First-principles data

BaAg5S4 [P-1]
functional: r2SCAN+rVV10
C11: 42.7 GPa
C12: 32.4 GPa
C13: 24.8 GPa
C22: 56.6 GPa
C23: 28.5 GPa
C33: 54.0 GPa

FrKS₃Sn [C2/m]
functional: r2SCAN+rVV10
electric field gradient V_zz at Sn: -14.6 ×10²¹ V/m²
EFG asymmetry parameter η at the Sn site: 0.95

Bi₃SiZr₅ [P6₃/mcm]
functional: r2SCAN
⟨q_Bader⟩(Zr): 1.12 e
⟨q_Bader⟩(Si): -1.46 e
⟨q_Bader⟩(Bi): -1.39 e

AlScSe₃ [Pnma]
functional: r2SCAN+rVV10
mean atomic volume: 25.7 A^3/atom

Cl₈K₂Mg₃ [C2/m]
functional: r2SCAN+rVV10
electron effective mass m*: 0.44 m0

C₁₅H₁₃N₃O₅SZn [P1̄]
functional: r2SCAN+rVV10
average Bader volume of N: 13.3 Å^3
average Bader volume of H: 5.2 Å^3
average Bader volume of Zn: 10.5 Å^3
average Bader volume of C: 10.0 Å^3
average Bader volume of O: 17.2 Å^3
average Bader volume of S: 3.5 Å^3

Pd₂Sc₂Sn [R3̄m]
functional: r2SCAN
mean atomic volume: 18.3 A^3/atom

K₂Po₂Zn [Ibam]
functional: r2SCAN+rVV10
effective mass of electrons along the crystallographic c axis: 0.16 m0
effective electron mass in the b direction: 0.18 m0
electron effective mass along a: 0.18 m0

CaIn5Al [P4/mmm]
functional: r2SCAN
⟨q_Bader⟩(Ca): 1.32 e
⟨q_Bader⟩(In): -0.36 e
⟨q_Bader⟩(Al): 0.46 e

AgAsRb₂S₄ [Fddd]
functional: r2SCAN+rVV10
electron effective mass m_n* (density of states): 0.61 m0
N_C (300 K): 1.2e+19 cm^-3
energy distance from the lowest conduction band to the next: 0.64 eV
hole effective mass m_h*: 2.0 m0
m_h* (DOS): 3.3 m0
hole effective density of states (Nv) at 300 K: 1.5e+20 cm^-3

K₃P [P6₃/mmc]
functional: r2SCAN+rVV10
mean atomic volume: 34.2 A^3/atom

MnRh₇ [Fm3̄m]
functional: r2SCAN
minimum Mn–Rh interatomic distance: 2.69 Å
closest Rh–Rh contact distance: 2.69 Å